Simulation summary

- Cs2CaF4 (I4/mmm), (001)-oriented surface, 22.1 Å film: GGA-PBEsol ionization energy 6.1 eV
- Ge2HfTiO6 (R3m), neutral oxygen vacancy (VO) (site 1 of 2), 40-atom cell, from the pure elements: r²SCAN defect formation energy 5.4 eV
- Hg2NbF6 (P-31m), (10-10) surface, 17.3 Å film: HSE06 density of states N(E) averaged over approximately E_F ± 0.2 eV 0.084 states/eV per atom
- Y2HfP3 (I4/mmm), (001)-oriented surface, 16.3 Å film: SevenNet-l3i5 (machine-learned potential) surface energy 0.8 J m⁻²
- Ga3AlN3As (Cm): HSE06 density of states N(E) averaged over approximately E_F ± 0.4 eV 0.038 states/eV per atom
- Hf3Fe2In (P4/mmm): r²SCAN formation enthalpy -0.1 eV per atom
- In6AlP3As4 (Cm), neutral aluminum-on-arsenic antisite defect (AlAs) (site 3 of 4), 42-atom cell: HSE12s density of states N(E) averaged over approximately E_F ± 0.4 eV 0.343 states/eV per atom
- Y3Pd2Ga (P4/mmm): r²SCAN average volume per atom 22 Å³ per atom
- Cu2BiF8 (C2/m): rev-vdW-DF2 formation enthalpy -1.8 eV per atom
- Zr3CAs (Cmcm): GGA-PBEsol density of states N(E) averaged over approximately E_F ± 0.2 eV 0.400 states/eV per atom, G_H 98.68 GPa, E_Hill 246.1 GPa, Poisson's ratio ν_H in the Hill approximation 0.247, polycrystalline longitudinal sound velocity 6.419 km/s, polycrystalline transverse sound velocity 3.720 km/s
- RuCo2Ag (P3m1), (11-20)-oriented surface, 7.9 Å film: r²SCAN+rVV10 work function φ 4.3 eV
- Fr2MgS2 (Ibam): LC-ωPBE calculated bandgap 8.0 eV